Simulation summary

compound  symmetry  system  functional  energy of substitution [eV]
Al<sub>2</sub>Ru  #139  Cd dopant on an Al site (CdAl), 1/32 substitution  HSE06 hybrid DFT  2.39
Sn<sub>3</sub>AgHf<sub>5</sub>  #193  Zr dopant on a Hf site (ZrHf) (7-fold site), 1/20 substitution  HSE06 hybrid DFT  -0.37